First-principles data

At the LC-ωPBE-D3(BJ)/SMD//B3LYP-D4 level, the aqueous cleavage of the Si-N bond of Si(SiH3)2(NH2)-NHSiH3 (a cluster model of silicon-rich nitride) by water (helped by H3PO4) (with 3 extra explicit water molecules and 1 M etchant, via an associative route) (remark: this method missed its lab check; the change with temperature is unreliable; probably overstates the barrier, as another protonated group would leave first; ωB97M-V's Si-N barriers are far below those from measured etch rates) shows a lg(k/s⁻¹) per bond from Eyring theory at 80 °C and c(etchant) = 1 mol/L of 6.7 and a lg(k/s⁻¹) per bond from Eyring theory at 160 °C and c(etchant) = 1 mol/L of 7.7. According to r2SCAN-D4/SMD//B3LYP-D4, H3O⁺-assisted hydrolysis of Si(OH)F2–OSiH3 (a cluster mimicking SiO2) at the Si–O bond in water (with 4 extra explicit water molecules and 1 M etchant, via an associative route) (remark: this method missed its lab check; the change with temperature is unreliable; probably too high, as the hydronium must stay beside the bond) has a lg(k/s⁻¹) per bond from Eyring theory at 80 °C and c(etchant) = 1 mol/L of 2.7 and a lg(k/s⁻¹) per bond from Eyring theory at 160 °C and c(etchant) = 1 mol/L of 2.7. According to ωB97M-V/C-PCM//B3LYP-D4, the aqueous oxidation of the Ge-Si bond of Ge(SiH3)2(OH)-SiH3 (a cluster model of SiGe) by ClO⁻ (3 further explicit waters, etchant at 1 mol/L, multistep oxidation) (remark: this method missed its lab check; the change with temperature is unreliable; only the oxidant's O transfer was searched, and its Cl transfer may be much faster; ωB97M-V's barriers for Ge and SiGe are far above those from measured etch rates) has a lg(k/s⁻¹) per bond from Eyring theory at 80 °C and c(etchant) = 1 mol/L of 6.2. At the PBE0-D3(BJ)/SMD//B3LYP-D4 level, the wet-etch step in which aqueous OH⁻ breaks the In-P bond of the InP cluster model In(OH)2(H2O)-PH2 (hydrolytic pathway, 1 M etchant, 4 added explicit waters) (remark: this method missed its lab check; the change with temperature is unreliable; the metal has fewer neighbors than in many solids, so may react far more easily than its film; the metal may hold too few waters; ωB97M-V's barriers on metals are below measured ones) shows a lg(k/s⁻¹) per bond from Eyring theory at 80 °C and c(etchant) = 1 mol/L of -3.0. According to PBE0-D3(BJ)/SMD//B3LYP-D4, Si–N bond cleavage by H3PO4 together with H3O⁺ in the silicon nitride cluster model Si(NH2)F2-N(SiH3)2 in aqueous solution (microsolvated by 3 additional H2O, c(preassociated etchant) = 1 mol/L, associative path) (remark: this method missed its lab check; the change with temperature is unreliable; probably overstates the barrier, as another protonated group would leave first; ωB97M-V's Si-N barriers are far below those from measured etch rates) has a log10 k (Eyring, per bond, k in s⁻¹, 80 °C, 1 M preassociated etchant) of 8.5 and a log10 k (Eyring, per bond, k in s⁻¹, 160 °C, 1 M preassociated etchant) of 8.5. At the PBE0-D3(BJ)/SMD//B3LYP-D4 level, the aqueous cleavage of the Si-O bond of Si(CH3)2-O in the ring Si(CH3)2O(SiH2O)3 (a cluster model of a low-k organosilicate) by OH⁻ (3 further explicit waters, etchant at 1 mol/L, associative path) (remark: this method missed its lab check; the change with temperature is unreliable) shows a lg(k/s⁻¹) per bond from Eyring theory at 80 °C and c(etchant) = 1 mol/L of 0.3. At the r2SCAN-D4/SMD//B3LYP-D4 level, the combined attack of HF and H3O⁺ on a SiF3-NHBH2 cluster representing SiBN with Si–N bond rupture in aqueous medium (microsolvated by 3 additional H2O, c(preassociated etchant) = 1 mol/L, associative path) (remark: this method missed its lab check; the change with temperature is unreliable; ωB97M-V's Si-N barriers are far below those from measured etch rates) shows a log10 k (Eyring, per bond, k in s⁻¹, 80 °C, 1 M preassociated etchant) of 3.4. According to LC-ωPBE-D3(BJ)/SMD//B3LYP-D4, Si-N bond breaking in silicon nitride (modeled by the cluster Si(NH2)3-NH2) by an aqueous etchant of HF plus H3PO4 (microsolvated by 3 additional H2O, c(preassociated etchant) = 1 mol/L, associative path) (remark: this method missed its lab check; the change with temperature is unreliable; another of the molecules may react from a side branch more easily; ωB97M-V's Si-N barriers are far below those from measured etch rates) has a log10 k (Eyring, per bond, k in s⁻¹, 80 °C, 1 M preassociated etchant) of 6.7 and a log10 k (Eyring, per bond, k in s⁻¹, 160 °C, 1 M preassociated etchant) of 7.9. According to r2SCAN-D4/SMD//B3LYP-D4, the aqueous cleavage of the Si-O bond of Si(OSiH3)(OH)F-OSiH3 (a cluster model of SiO2) by F⁻ with NH4⁺ (3 further explicit waters, etchant at 1 mol/L, its parts already together, associative path) (remark: this method missed its lab check; the change with temperature is unreliable) has a log10 k (Eyring, per bond, k in s⁻¹, 80 °C, 1 M preassociated etchant) of 2.0. According to PBE0-D3(BJ)/SMD//B3LYP-D4, Ge–O bond cleavage of the Ge(GeH3)2(OH)–OGeH3 cluster (native GeOx model) by H3PO4 in water (with 3 extra explicit water molecules and 1 M etchant, via an associative route) (remark: this method missed its lab check; the change with temperature is unreliable) has a lg(k/s⁻¹) per bond from Eyring theory at 80 °C and c(etchant) = 1 mol/L of 5.7 and a lg(k/s⁻¹) per bond from Eyring theory at 160 °C and c(etchant) = 1 mol/L of 5.0. According to r2SCAN-D4/SMD//B3LYP-D4, the aqueous cleavage of the Si-Ge bond of Si(OH)F2-GeH3 (a cluster model of SiGe) by F⁻ (3 further explicit waters, etchant at 1 mol/L, associative path) (remark: this method missed its lab check; the change with temperature is unreliable; ωB97M-V's barriers for Ge and SiGe are far above those from measured etch rates) has a lg(k/s⁻¹) per bond from Eyring theory at 80 °C and c(etchant) = 1 mol/L of 5.9. According to r2SCAN-D4/SMD//B3LYP-D4, the Zr-O bond-breaking step in the wet etch of Zr(OH)3-OSi(OH)3 (cluster model of Zr silicate) by aqueous H2O2 (O-O bond retained) (plus 3 explicit H2O, etchant conc. 1 M, route beginning with attachment of the incoming group to the metal) (remark: this method missed its lab check; the change with temperature is unreliable; the metal has fewer neighbors than in many solids, so may react far more easily than its film; the metal may hold too few waters; ωB97M-V's barriers on metals are below measured ones; forms with a further bridge, which can be much lower, were left out) has a lg(k/s⁻¹) per bond from Eyring theory at 80 °C and c(etchant) = 1 mol/L of 5.5. At the ωB97M-V/SMD//B3LYP-D4 level, H3O⁺-assisted hydrolysis of InCl2(H2O)–SbH2 (a cluster mimicking InSb) at the In–Sb bond in water (hydrolytic pathway, 1 M etchant, 3 added explicit waters) (remark: this method missed its lab check; the metal has fewer neighbors than in many solids, so may react far more easily than its film; the metal may hold too few waters; ωB97M-V's barriers on metals are below measured ones) shows a lg(k/s⁻¹) per bond from Eyring theory at 25 °C and c(etchant) = 1 mol/L of -5.2. According to PBE0-D3(BJ)/SMD//B3LYP-D4, the aqueous cleavage of the Si-Si bond of Si(SiH3)F2-SiH3 (a cluster model of silicon) by HF2⁻ with NH4⁺ (3 further explicit waters, etchant at 1 mol/L, its parts already together, associative path) (remark: this method missed its lab check; the change with temperature is unreliable; rough, as its top isn't a saddle; B3LYP-D4 and ωB97M-V disagree, so the saddle may be misplaced) has a log10 k (Eyring, per bond, k in s⁻¹, 80 °C, 1 M preassociated etchant) of 0.4. At the ωB97M-V/C-PCM//B3LYP-D4 level, the aqueous cleavage of the Y-O bond of YF2(H2O)-OY(OH)2(H2O) (a cluster model of Y2O3) by HCl (3 further explicit waters, etchant at 1 mol/L, its parts already together, a path on which the metal first binds the new group) (remark: this method missed its lab check; the change with temperature is unreliable; the metal has fewer neighbors than in many solids, so may react far more easily than its film; the metal may hold too few waters; ωB97M-V's barriers on metals are below measured ones; forms with a further bridge, which can be much lower, were left out) shows a log10 k (Eyring, per bond, k in s⁻¹, 80 °C, 1 M preassociated etchant) of 4.3. At the PBE0-D3(BJ)/SMD//B3LYP-D4 level, the wet-etch step in which aqueous HF2⁻ breaks the Ge-O bond of the GeO2 cluster model Ge(OGeH3)(OH)2-OGeH3 (with 3 extra explicit water molecules and 1 M etchant, via an associative route) (remark: this method missed its lab check; the change with temperature is unreliable) shows a lg(k/s⁻¹) per bond from Eyring theory at 80 °C and c(etchant) = 1 mol/L of 5.8. According to PBE0-D3(BJ)/SMD//B3LYP-D4, the HCl-mediated splitting of the Sn–O bond in the SnF3-OSi(OH)3 cluster model of tin silicate in aqueous media (3 additional explicit water molecules, 1 M preassociated etchant, incoming ligand binds to the metal first) (remark: this method missed its lab check; the change with temperature is unreliable; the metal has fewer neighbors than in many solids, so may react far more easily than its film; the metal may hold too few waters; ωB97M-V's barriers on metals are below measured ones; forms with a further bridge, which can be much lower, were left out) has a log10 k (Eyring, per bond, k in s⁻¹, 80 °C, 1 M preassociated etchant) of 4.9. At the DLPNO-CCSD(T)/CBS//B3LYP-D4 plus ωB97M-V/SMD solvation level, the aqueous cleavage of the Si-O bond of SiF3-OSi(OH)3 (a cluster model of SiO2) by OH⁻ (1 further explicit water, etchant at 1 mol/L, associative path) (remark: this method missed its lab check; the change with temperature is unreliable; with so few waters the barrier may be far off) shows a lg(k/s⁻¹) per bond from Eyring theory at 80 °C and c(etchant) = 1 mol/L of -1.8. According to PBE0-D3(BJ)/SMD//B3LYP-D4, the aqueous cleavage of the Sn-O bond of Sn(OH)3-OGa(OH)2(H2O) (a cluster model of an oxide of In, Ga, Zn or Sn, such as IGZO or ITO) by HCl (3 additional explicit water molecules, 1 M preassociated etchant, incoming ligand binds to the metal first) (remark: this method missed its lab check; the metal has fewer neighbors than in many solids, so may react far more easily than its film; the metal may hold too few waters; ωB97M-V's barriers on metals are below measured ones; forms with a further bridge, which can be much lower, were left out) has a log10 k (Eyring, per bond, k in s⁻¹, 25 °C, 1 M preassociated etchant) of 4.4. At the LC-ωPBE-D3(BJ)/SMD//B3LYP-D4 level, the aqueous cleavage of the Si-O bond of Si-OH at a corner of the cage Si4O6, whose other corners bear H (a cluster model of SiO2) by water (helped by H3PO4) (with 3 extra explicit water molecules and 1 M etchant, via an associative route) (remark: this method missed its lab check; the change with temperature is unreliable; a structure keeps a stray imaginary mode) shows a lg(k/s⁻¹) per bond from Eyring theory at 80 °C and c(etchant) = 1 mol/L of 3.4 and a lg(k/s⁻¹) per bond from Eyring theory at 160 °C and c(etchant) = 1 mol/L of 3.2. According to ωB97M-V/C-PCM//B3LYP-D4, the splitting of the silicon–hydrogen bond of SiH(SiH3)2–H (a cluster mimicking silicon) by HF dissolved in water (1 further explicit water, etchant at 1 mol/L, direct path with no adduct) (remark: this method missed its lab check; the change with temperature is unreliable) has a lg(k/s⁻¹) per bond from Eyring theory at 80 °C and c(etchant) = 1 mol/L of -12.5. According to LC-ωPBE-D3(BJ)/SMD//B3LYP-D4, the aqueous cleavage of the Si-O bond of Si(OH)2-O in the ring Si(OH)2O(SiH2O)3 (a cluster model of SiO2) by HF2⁻ with NH4⁺ (3 further explicit waters, etchant at 1 mol/L, its parts already together, associative path) (remark: this method missed its lab check; the change with temperature is unreliable) has a log10 k (Eyring, per bond, k in s⁻¹, 80 °C, 1 M preassociated etchant) of 3.9. At the ωB97M-V/C-PCM//B3LYP-D4 level, the HCl-mediated oxidation of the Ge-H linkage of cluster GeH2(SiH3)-H (SiGe model) by H2O2 in H2O (+3 explicit H2O, [preassociated etchant] = 1 M, one-step oxidation) (remark: this method missed its lab check; the change with temperature is unreliable; B3LYP-D4 and ωB97M-V disagree, so the saddle may be misplaced; probably too high, as this functional overestimates saddles with a long O-O bond; ωB97M-V's barriers for Ge and SiGe are far above those from measured etch rates) shows a log10 k (Eyring, per bond, k in s⁻¹, 80 °C, 1 M preassociated etchant) of -7.9. According to PBE0-D3(BJ)/SMD//B3LYP-D4, the wet-etch step in which aqueous HF2⁻ breaks the Si-O bond of the SiO2 cluster model Si(OH)2F-OSi(OH)3 (no further explicit solvent waters, etchant at 1 M, associative pathway) (remark: this method missed its lab check; the change with temperature is unreliable; with so few waters the barrier may be far off) has a lg(k/s⁻¹) per bond from Eyring theory at 80 °C and c(etchant) = 1 mol/L of 6.5. At the PBE0-D3(BJ)/SMD//B3LYP-D4 level, the aqueous oxidation of the Ge-H bond of GeH3-H by peracetic acid with HF (+3 explicit H2O, [preassociated etchant] = 1 M, one-step oxidation) (remark: this method missed its lab check; the change with temperature is unreliable; B3LYP-D4 and ωB97M-V disagree, so the saddle may be misplaced; ωB97M-V's barriers for Ge and SiGe are far above those from measured etch rates) shows a log10 k (Eyring, per bond, k in s⁻¹, 80 °C, 1 M preassociated etchant) of -3.7. At the DLPNO-CCSD(T)/CBS//B3LYP-D4 plus ωB97M-V/SMD solvation level, water-induced Si–H bond rupture in SiH(GeH3)(OH)–H, a cluster model for SiGe, in aqueous solution (pure water, 3 explicit water molecules added, via the associative pathway) (remark: this method missed its lab check; the change with temperature is unreliable) shows a log10 k (Eyring, per bond, k in s⁻¹, 80 °C, pure water) of -5.8 and a log10 k (Eyring, per bond, k in s⁻¹, 160 °C, pure water) of -3.9. According to ωB97M-V/C-PCM//B3LYP-D4, the aqueous oxidation of the In-As bond of In(OH)2(H2O)-AsH2 (a cluster model of InAs) by H2O2 (4 further explicit waters, etchant at 1 mol/L, multistep oxidation) (remark: this method missed its lab check; the change with temperature is unreliable; B3LYP-D4 and ωB97M-V disagree, so the saddle may be misplaced; probably too high, as this functional overestimates saddles with a long O-O bond; the metal has fewer neighbors than in many solids, so may react far more easily than its film; the metal may hold too few waters; ωB97M-V's barriers on metals are below measured ones) has a lg(k/s⁻¹) per bond from Eyring theory at 80 °C and c(etchant) = 1 mol/L of -6.6. At the ωB97M-V/C-PCM//B3LYP-D4 level, the bond-cleaving attack of water, assisted by H3PO4, on the Si–O bond of the SiON cluster model SiF3-OSi(NH2)3 in the aqueous phase (with 3 extra explicit water molecules and 1 M etchant, via an associative route) (remark: this method missed its lab check; the change with temperature is unreliable; another of the molecules may react from a side branch more easily) shows a lg(k/s⁻¹) per bond from Eyring theory at 80 °C and c(etchant) = 1 mol/L of 6.2. According to r2SCAN-D4/SMD//B3LYP-D4, Si–N bond cleavage by HF together with H3O⁺ in the silicon nitride cluster model Si(NH2)3-NHSi(OH)3 in aqueous solution (microsolvated by 3 additional H2O, c(preassociated etchant) = 1 mol/L, associative path) (remark: this method missed its lab check; the change with temperature is unreliable; probably overstates the barrier, as another protonated group would leave first; ωB97M-V's Si-N barriers are far below those from measured etch rates) has a log10 k (Eyring, per bond, k in s⁻¹, 80 °C, 1 M preassociated etchant) of 6.1. At the LC-ωPBE-D3(BJ)/SMD//B3LYP-D4 level, the aqueous oxidation of the Ge-H bond of Ge(SiH3)3-H (a cluster model of SiGe) by H2O2 with NH3 (3 further explicit waters, etchant at 1 mol/L, its parts already together, one-step oxidation) (remark: this method missed its lab check; the change with temperature is unreliable; B3LYP-D4 and ωB97M-V disagree, so the saddle may be misplaced; ωB97M-V's barriers for Ge and SiGe are far above those from measured etch rates) shows a log10 k (Eyring, per bond, k in s⁻¹, 80 °C, 1 M preassociated etchant) of -14.0. According to ωB97M-V/C-PCM//B3LYP-D4, the aqueous cleavage of the Ga-N bond of [Ga(OH)3-NH2]⁻ (a cluster model of GaN in an alkali) by F⁻ (plus 3 explicit H2O, etchant conc. 1 M, route beginning with attachment of the incoming group to the metal) (remark: this method missed its lab check; the change with temperature is unreliable; continuum solvation is poor at so high a charge; the metal has fewer neighbors than in many solids, so may react far more easily than its film; the metal may hold too few waters; ωB97M-V's barriers on metals are below measured ones) has a lg(k/s⁻¹) per bond from Eyring theory at 80 °C and c(etchant) = 1 mol/L of 2.6. At the ωB97M-V/C-PCM//B3LYP-D4 level, Si–H oxidation in Si(SiH3)2F–H (Si model cluster) by ClO⁻(aq) (3 more waters included explicitly, 1 mol dm⁻³ etchant, oxidation proceeds stepwise) (remark: this method missed its lab check; the change with temperature is unreliable; only the oxidant's O transfer was searched, and its Cl transfer may be much faster) shows a lg(k/s⁻¹) per bond from Eyring theory at 80 °C and c(etchant) = 1 mol/L of 3.7.